Within rVV10, ordered YInSe₂.₅S₀.₅ (space group Cm) is found to have a lattice constant a of 20.47 Å, a lattice constant b of 4.178 Å, a lattice constant c of 7.230 Å, a density of 4.789 g/cm³, a mean distance to the nearest neighbour of 2.684 Å and a β of the conventional cell of 110.7 °.